First-principles data

Formula & Space group & Theory & Remark & Enthalpy of mixing ΔH$_{mix}$ from the Pm end members Zr$_{2}$Pt$_{2}$S$_{3}$Se$_{5}$ and Zr$_{2}$Pt$_{2}$Te$_{3}$Se$_{5}$ [meV atom⁻¹] \\
\hline
monoclinic Zr$_{2}$Pt$_{2}$TeS$_{2}$Se$_{5}$ & Pm, monoclinic & rSCAN & doubtful: it includes the strain energy of another functional's geometry & 72.90 \\